Simulation summary

DFT (PBE) gives tetragonal CrFeGa₂ [P4/mmm, #123] (+0.8% uniaxial strain along [110]) a lattice constant a of 2.994 Å, a lattice constant c of 5.991 Å, a density of 7.647 g/cm³, a mean distance to the nearest neighbour of 2.551 Å, a shortest distance from Cr to its first shell of neighbours of 2.666 Å and a longest distance from Cr to its first shell of neighbours of 2.995 Å.
PBE+D3 gives rhombohedral MgZnSn₂O₆ [R3, #146] a hole mass (harmonic mean over directions) of 2.188 m_e.